Relaxed structures from a DFT study of these cases:
- the Ru-O pair (Ru on Rh's site and interstitial O) in Rh (Fm-3m); 108-site supercell
- Ru on Rh's site in Rh (Fm-3m); 108-site supercell
- interstitial O in Rh (Fm-3m); 108-site supercell

They can include metastable forms, forms that only their symmetry keeps from distorting, and reference structures, such as a clean host or a free molecule. Many lattices were held, and may come from another functional. Learned potentials proposed many of the starting structures, and made any amorphous part.

A supercell with Ru in place of Rh (107 Rh and 1 Ru atoms), relaxed in r2SCAN:
108
Lattice="0 -11.4155 0 -11.4155 0 0 0 0 -11.4155" pbc="T T T"
Rh 0 -11.405 -11.405
Rh -9.523 -9.513 -11.405
Rh -1.893 -9.513 -11.405
Rh 0 -7.62 -11.405
Rh -9.523 -11.405 -9.513
Rh -1.893 -11.405 -9.513
Rh -7.607 -9.513 -9.513
Rh -3.809 -9.513 -9.513
Ru 0 -9.513 -9.513
Rh -9.523 -7.62 -9.513
Rh -5.708 -7.611 -9.513
Rh -1.893 -7.62 -9.513
Rh -7.604 -5.702 -9.513
Rh -3.811 -5.702 -9.513
Rh 0 -5.704 -9.513
Rh -9.514 -3.805 -9.513
Rh -5.708 -3.805 -9.513
Rh -1.902 -3.805 -9.513
Rh -7.604 -1.908 -9.513
Rh -3.811 -1.908 -9.513
Rh 0 -1.906 -9.513
Rh -5.708 0.001 -9.513
Rh 0 -11.405 -7.62
Rh -9.523 -9.513 -7.62
Rh -5.708 -9.513 -7.611
Rh -1.893 -9.513 -7.62
Rh -7.613 -7.611 -7.611
Rh -3.803 -7.611 -7.611
Rh 0 -7.62 -7.62
Rh -9.514 -5.71 -7.611
Rh -5.708 -5.71 -7.61
Rh -1.902 -5.71 -7.611
Rh -7.612 -3.805 -7.61
Rh -3.803 -3.805 -7.61
Rh 0 -3.805 -7.611
Rh -9.514 -1.9 -7.611
Rh -5.708 -1.901 -7.61
Rh -1.902 -1.9 -7.611
Rh -7.613 0.001 -7.611
Rh -3.803 0.001 -7.611
Rh -7.604 -9.513 -5.702
Rh -3.811 -9.513 -5.702
Rh 0 -9.513 -5.704
Rh -9.514 -7.611 -5.71
Rh -5.708 -7.61 -5.71
Rh -1.902 -7.611 -5.71
Rh -7.611 -5.708 -5.708
Rh -3.804 -5.708 -5.708
Rh 0 -5.702 -5.702
Rh -9.513 -3.805 -5.71
Rh -5.708 -3.805 -5.708
Rh -1.903 -3.805 -5.71
Rh -7.611 -1.902 -5.708
Rh -3.804 -1.902 -5.708
Rh 0 -1.908 -5.702
Rh -9.514 0.001 -5.71
Rh -5.708 0 -5.71
Rh -1.902 0.001 -5.71
Rh -9.514 -9.513 -3.805
Rh -5.708 -9.513 -3.805
Rh -1.902 -9.513 -3.805
Rh -7.612 -7.61 -3.805
Rh -3.803 -7.61 -3.805
Rh 0 -7.611 -3.805
Rh -9.513 -5.71 -3.805
Rh -5.708 -5.708 -3.805
Rh -1.903 -5.71 -3.805
Rh -7.61 -3.805 -3.805
Rh -3.805 -3.805 -3.805
Rh 0 -3.805 -3.805
Rh -9.513 -1.901 -3.805
Rh -5.708 -1.903 -3.805
Rh -1.903 -1.901 -3.805
Rh -7.612 0 -3.805
Rh -3.803 0 -3.805
Rh 0 0.001 -3.805
Rh -7.604 -9.513 -1.908
Rh -3.811 -9.513 -1.908
Rh 0 -9.513 -1.906
Rh -9.514 -7.611 -1.9
Rh -5.708 -7.61 -1.901
Rh -1.902 -7.611 -1.9
Rh -7.611 -5.708 -1.902
Rh -3.804 -5.708 -1.902
Rh 0 -5.702 -1.908
Rh -9.513 -3.805 -1.901
Rh -5.708 -3.805 -1.903
Rh -1.903 -3.805 -1.901
Rh -7.611 -1.902 -1.902
Rh -3.804 -1.902 -1.902
Rh 0 -1.908 -1.908
Rh -9.514 0.001 -1.9
Rh -5.708 0 -1.901
Rh -1.902 0.001 -1.9
Rh -5.708 -9.513 0.001
Rh -7.613 -7.611 0.001
Rh -3.803 -7.611 0.001
Rh -9.514 -5.71 0.001
Rh -5.708 -5.71 0
Rh -1.902 -5.71 0.001
Rh -7.612 -3.805 0
Rh -3.803 -3.805 0
Rh 0 -3.805 0.001
Rh -9.514 -1.9 0.001
Rh -5.708 -1.901 0
Rh -1.902 -1.9 0.001
Rh -7.613 0.001 0.001
Rh -3.803 0.001 0.001

A supercell with Ru in place of Rh and interstitial O (1 O, 107 Rh and 1 Ru atoms), relaxed in r2SCAN:
109
Lattice="0 -11.4155 0 -11.4155 0 0 0 0 -11.4155" pbc="T T T"
Rh -9.511 -9.52 -11.411
Rh -7.609 -7.612 -11.414
Rh -9.506 -1.906 -11.414
Rh -1.901 -1.904 -11.414
Rh -11.409 -0.002 -11.411
Rh -7.606 -0.007 -11.414
O -0.932 -8.581 -10.445
Rh -7.601 -9.515 -9.511
Rh -3.82 -9.519 -9.507
Rh -9.511 -7.615 -9.506
Rh -5.708 -7.611 -9.511
Rh -11.409 -5.693 -9.507
Rh -7.6 -5.699 -9.51
Rh -3.848 -5.665 -9.504
Rh -9.506 -3.802 -9.51
Rh -5.712 -3.8 -9.507
Rh -1.902 -3.805 -9.511
Rh -11.414 -1.912 -9.511
Rh -7.595 -1.918 -9.509
Rh -3.814 -1.913 -9.51
Rh -9.481 -0.032 -9.507
Rh -5.711 -0.007 -9.51
Rh -1.898 -0.002 -9.506
Rh -2.053 -7.46 -9.361
Ru -11.247 -9.682 -9.344
Rh -9.481 -9.519 -7.578
Rh -5.711 -9.516 -7.603
Rh -1.898 -9.52 -7.608
Rh -11.409 -7.615 -7.608
Rh -7.606 -7.612 -7.603
Rh -3.845 -7.607 -7.564
Rh -9.511 -5.71 -7.608
Rh -5.717 -5.705 -7.602
Rh -1.906 -5.668 -7.564
Rh -11.412 -3.802 -7.603
Rh -7.609 -3.806 -7.605
Rh -3.808 -3.796 -7.602
Rh -9.505 -1.915 -7.602
Rh -5.707 -1.904 -7.605
Rh -1.901 -1.906 -7.603
Rh -11.41 -0.032 -7.578
Rh -7.598 -0.008 -7.602
Rh -3.803 -0.002 -7.608
Rh -11.414 -9.515 -5.699
Rh -7.595 -9.517 -5.693
Rh -3.814 -9.515 -5.698
Rh -9.506 -7.612 -5.704
Rh -5.716 -7.609 -5.698
Rh -1.901 -7.612 -5.706
Rh -11.413 -5.699 -5.698
Rh -7.609 -5.706 -5.706
Rh -3.81 -5.703 -5.696
Rh -9.508 -3.806 -5.706
Rh -5.708 -3.805 -5.704
Rh -1.904 -3.797 -5.698
Rh -11.412 -1.918 -5.693
Rh -7.607 -1.906 -5.705
Rh -3.807 -1.904 -5.706
Rh -9.505 -0.008 -5.695
Rh -5.707 -0.005 -5.706
Rh -1.901 -0.007 -5.704
Rh -9.506 -9.516 -3.808
Rh -5.712 -9.519 -3.81
Rh -1.902 -9.515 -3.805
Rh -11.413 -7.611 -3.805
Rh -7.601 -7.609 -3.813
Rh -3.808 -7.61 -3.808
Rh -9.505 -5.705 -3.815
Rh -5.707 -5.706 -3.804
Rh -1.903 -5.705 -3.808
Rh -11.41 -3.8 -3.81
Rh -7.607 -3.805 -3.805
Rh -3.807 -3.806 -3.804
Rh -9.508 -1.904 -3.804
Rh -5.708 -1.906 -3.805
Rh -1.904 -1.912 -3.813
Rh -11.412 -0.007 -3.808
Rh -7.609 -0.005 -3.804
Rh -3.808 -0.008 -3.815
Rh -11.409 -9.519 -1.917
Rh -7.6 -9.515 -1.911
Rh -3.848 -9.522 -1.945
Rh -9.466 -7.607 -1.942
Rh -5.711 -7.61 -1.905
Rh -1.909 -7.604 -1.912
Rh -11.407 -5.665 -1.945
Rh -7.598 -5.703 -1.907
Rh -3.806 -5.707 -1.903
Rh -9.505 -3.796 -1.905
Rh -5.707 -3.806 -1.905
Rh -1.903 -3.802 -1.905
Rh -11.413 -1.913 -1.911
Rh -7.609 -1.904 -1.904
Rh -3.81 -1.915 -1.907
Rh -9.511 -0.002 -1.9
Rh -5.717 -0.008 -1.905
Rh -1.906 -0.047 -1.942
Rh -2.053 -9.665 -0.15
Rh -11.264 -7.46 -0.15
Rh -5.708 -9.515 0.001
Rh -3.814 -7.604 -0.006
Rh -9.466 -5.668 -0.004
Rh -5.711 -5.705 0
Rh -1.909 -5.698 -0.006
Rh -11.413 -3.805 0.001
Rh -7.601 -3.797 -0.001
Rh -3.808 -3.802 0
Rh -5.716 -1.912 -0.001
Rh -3.845 -0.047 -0.004

A supercell with Ru in place of Rh and interstitial O (1 O, 107 Rh and 1 Ru atoms), relaxed in r2SCAN:
109
Lattice="0 -11.4155 0 -11.4155 0 0 0 0 -11.4155" pbc="T T T"
Rh -11.413 -11.414 -11.398
Rh -9.515 -9.516 -11.398
Rh -5.709 -9.514 -11.414
Rh -7.611 -7.611 -11.413
Rh -3.816 -7.604 -11.408
Rh -9.47 -5.668 -11.406
Rh -1.909 -5.697 -11.408
Rh -11.414 -3.804 -11.414
Rh -7.603 -3.796 -11.412
Rh -9.509 -1.904 -11.413
Rh -5.717 -1.91 -11.412
Rh -1.902 -1.902 -11.413
Rh -7.609 -0.004 -11.413
Rh -3.845 -0.043 -11.406
Rh -2.052 -9.662 -11.256
Rh -11.267 -7.461 -11.256
Rh -9.52 -11.408 -9.511
Ru -11.402 -9.526 -9.492
Rh -7.603 -9.514 -9.508
Rh -3.852 -9.521 -9.47
Rh -9.48 -7.615 -9.467
Rh -5.712 -7.61 -9.507
Rh -1.895 -7.618 -9.505
Rh -11.408 -5.661 -9.47
Rh -7.594 -5.697 -9.507
Rh -3.811 -5.702 -9.511
Rh -9.507 -3.794 -9.507
Rh -5.707 -3.806 -9.508
Rh -1.903 -3.801 -9.507
Rh -11.414 -1.91 -9.508
Rh -7.603 -1.91 -9.509
Rh -3.816 -1.918 -9.507
Rh -5.719 -0.005 -9.507
Rh -1.897 -0.033 -9.467
Rh -11.413 -11.411 -7.615
Rh -9.518 -9.515 -7.615
Rh -5.717 -9.516 -7.601
Rh -1.894 -9.513 -7.618
Rh -7.603 -7.608 -7.602
Rh -3.807 -7.611 -7.608
Rh 0 -7.619 -7.618
Rh -9.508 -5.705 -7.6
Rh -5.708 -5.707 -7.609
Rh -1.902 -5.706 -7.608
Rh -11.412 -3.796 -7.601
Rh -7.61 -3.804 -7.608
Rh -3.806 -3.805 -7.609
Rh -9.509 -1.902 -7.61
Rh -5.709 -1.903 -7.608
Rh -1.905 -1.91 -7.602
Rh -7.611 -0.004 -7.61
Rh -3.808 -0.005 -7.6
Rh -7.596 -9.516 -5.712
Rh -3.817 -9.514 -5.706
Rh 0.001 -9.514 -5.705
Rh -9.508 -7.61 -5.714
Rh -5.717 -7.607 -5.718
Rh -1.902 -7.611 -5.711
Rh -11.414 -5.696 -5.706
Rh -7.61 -5.705 -5.709
Rh -3.811 -5.702 -5.72
Rh -9.509 -3.804 -5.71
Rh -5.709 -3.804 -5.71
Rh -1.906 -3.796 -5.718
Rh -11.412 -1.917 -5.712
Rh -7.608 -1.904 -5.71
Rh -3.808 -1.903 -5.709
Rh -9.506 -0.007 -5.72
Rh -5.709 -0.004 -5.71
Rh -1.903 -0.005 -5.714
Rh -9.469 -9.521 -3.85
Rh -3.849 -7.602 -3.85
Rh -1.911 -5.664 -3.85
Rh -11.408 -0.044 -3.85
Rh -5.711 -9.515 -3.809
Rh -1.908 -9.519 -3.818
Rh -11.409 -7.605 -3.818
Rh -7.608 -7.609 -3.811
Rh -9.511 -5.708 -3.807
Rh -5.719 -5.701 -3.811
Rh -11.414 -3.802 -3.809
Rh -7.609 -3.805 -3.808
Rh -3.812 -3.794 -3.811
Rh -9.506 -1.913 -3.811
Rh -5.708 -1.904 -3.808
Rh -1.903 -1.905 -3.811
Rh -7.6 -0.007 -3.811
Rh -3.805 -0.002 -3.807
Rh -11.262 -9.667 -2.058
Rh -2.057 -7.456 -2.056
Rh -7.604 -9.514 -1.908
Rh -3.821 -9.518 -1.914
Rh -9.5 -7.605 -1.907
Rh -5.709 -7.609 -1.901
Rh -11.41 -5.691 -1.914
Rh -7.608 -5.703 -1.903
Rh -3.849 -5.664 -1.91
Rh -9.507 -3.801 -1.901
Rh -5.717 -3.796 -1.905
Rh -1.904 -3.804 -1.901
Rh -11.414 -1.909 -1.908
Rh -7.602 -1.911 -1.905
Rh -3.81 -1.905 -1.903
Rh -9.469 -0.044 -1.907
Rh -5.712 -0.006 -1.901
Rh -1.907 -0.012 -1.907
O -0.951 -8.562 -0.956
Rh -5.712 -5.704 0.001
Rh -3.809 -3.801 0.001

A supercell with Ru in place of Rh and interstitial O (1 O, 107 Rh and 1 Ru atoms), relaxed in r2SCAN:
109
Lattice="0 -11.4155 0 -11.4155 0 0 0 0 -11.4155" pbc="T T T"
Rh -11.404 -11.402 -11.412
Rh -9.522 -9.508 -11.403
Rh -1.889 -9.502 -11.412
Rh -11.411 -7.62 -11.403
O -2.854 -0.951 -10.472
Rh -9.522 -11.404 -9.511
Rh -5.72 -11.407 -9.506
Ru -11.378 -9.475 -9.51
Rh -7.61 -9.506 -9.512
Rh -3.814 -9.5 -9.506
Rh -9.511 -7.609 -9.511
Rh -5.713 -7.606 -9.512
Rh -1.892 -7.62 -9.511
Rh -11.409 -5.708 -9.512
Rh -7.616 -5.713 -9.51
Rh -3.811 -5.703 -9.512
Rh -9.508 -3.81 -9.512
Rh -5.75 -3.847 -9.505
Rh -1.894 -3.817 -9.506
Rh -11.403 -1.912 -9.506
Rh -7.606 -1.908 -9.512
Rh -1.753 -11.266 -9.355
Rh -3.957 -2.055 -9.361
Rh -11.372 -11.397 -7.575
Rh -7.616 -11.413 -7.606
Rh -3.81 -11.406 -7.594
Rh -9.512 -9.505 -7.616
Rh -5.71 -9.51 -7.609
Rh -1.884 -9.469 -7.575
Rh -11.408 -7.609 -7.616
Rh -7.613 -7.61 -7.607
Rh -3.803 -7.607 -7.606
Rh -9.512 -5.71 -7.607
Rh -5.713 -5.719 -7.605
Rh -1.9 -5.714 -7.606
Rh -11.413 -3.807 -7.609
Rh -7.622 -3.81 -7.605
Rh -3.81 -3.847 -7.567
Rh -9.51 -1.9 -7.606
Rh -5.75 -1.907 -7.567
Rh -1.893 -1.907 -7.594
Rh -9.504 -11.41 -5.701
Rh -5.715 -11.414 -5.705
Rh -1.901 -11.414 -5.708
Rh -11.409 -9.507 -5.694
Rh -7.606 -9.508 -5.702
Rh -3.812 -9.507 -5.698
Rh -9.512 -7.609 -5.708
Rh -5.711 -7.608 -5.709
Rh -1.897 -7.602 -5.701
Rh -11.411 -5.704 -5.702
Rh -7.612 -5.709 -5.707
Rh -3.807 -5.717 -5.7
Rh -9.51 -3.808 -5.709
Rh -5.713 -3.81 -5.697
Rh -1.901 -3.812 -5.705
Rh -11.41 -1.909 -5.698
Rh -7.619 -1.904 -5.7
Rh -3.805 -1.902 -5.706
Rh -11.41 -11.414 -3.809
Rh -7.621 -11.412 -3.813
Rh -9.513 -9.509 -3.806
Rh -5.715 -9.505 -3.818
Rh -1.901 -9.507 -3.809
Rh -11.411 -7.61 -3.806
Rh -7.614 -7.607 -3.807
Rh -3.806 -7.599 -3.816
Rh -9.51 -5.712 -3.807
Rh -5.711 -5.708 -3.806
Rh -1.899 -5.719 -3.813
Rh -11.408 -3.812 -3.818
Rh -7.61 -3.809 -3.806
Rh -3.806 -3.81 -3.809
Rh -9.501 -1.903 -3.816
Rh -5.713 -1.903 -3.809
Rh -1.902 -1.902 -3.805
Rh -3.804 0.001 -3.805
Rh -3.819 -9.468 -1.953
Rh -11.37 -1.917 -1.953
Rh -9.509 -11.413 -1.905
Rh -5.753 -11.407 -1.946
Rh -1.895 -11.408 -1.913
Rh -11.414 -9.512 -1.908
Rh -7.616 -9.506 -1.915
Rh -9.514 -7.611 -1.904
Rh -5.714 -7.597 -1.908
Rh -1.9 -7.607 -1.905
Rh -11.408 -5.714 -1.915
Rh -7.611 -5.709 -1.905
Rh -3.805 -5.711 -1.907
Rh -1.894 -3.85 -1.946
Rh -9.5 -3.811 -1.908
Rh -5.708 -3.806 -1.904
Rh -7.614 -1.902 -1.907
Rh -3.811 -1.908 -1.913
Rh -3.958 -11.257 -0.156
Rh -1.744 -2.055 -0.156
Rh -7.613 -11.412 0
Rh -5.753 -9.467 -0.007
Rh -7.621 -7.601 -0.004
Rh -3.803 -7.609 0
Rh -9.504 -5.719 -0.004
Rh -5.712 -5.712 -0.001
Rh -1.899 -5.711 0
Rh -11.369 -3.85 -0.007
Rh -7.615 -3.809 -0.001
Rh -3.809 -3.817 -0.006
Rh -9.512 -1.901 0
Rh -5.72 -1.906 -0.006
